First-principles data

[r2SCAN] ruthenium monoboride [P6₃/mmc]: magnetic moment = 0.0 Bohr magnetons per atom
[r2SCAN] TiTa₃N₆ [R3]: magnetic moment = 0.0 Bohr magnetons per atom
[r2SCAN] V2BeP [P21/m]: magnetic moment = 0.0 Bohr magnetons per atom
[r2SCAN+rVV10] CuAg₂P [P6₃cm]: magnetic moment = 0.0 Bohr magnetons per atom
[r2SCAN+rVV10] Si₂O₃(SO₃) [C2/m]: magnetic moment = 0.0 Bohr magnetons per atom
[r2SCAN+rVV10] Ti₂SeS₂ [C2/m]: magnetic moment = 0.0 Bohr magnetons per atom
[r2SCAN+rVV10] BiAl3Te3 [C2221]: magnetic moment = 0.0 Bohr magnetons per atom
[r2SCAN] NaLiCuOF2 [P1]: magnetic moment = 0.0 Bohr magnetons per atom
[r2SCAN+rVV10] LaGa2P3 [Amm2]: magnetic moment = 0.0 Bohr magnetons per atom
[r2SCAN+U] lithium cobalt vanadate [C2/c]: magnetic moment = 0.4 Bohr magnetons per atom
[r2SCAN+rVV10] GdNbSiN₄ [Ama2] (remark: the magnetic order is undecided): magnetic moment = 0.0 Bohr magnetons per atom
[r2SCAN] CaHfSe₃ [Pnma]: magnetic moment = 0.0 Bohr magnetons per atom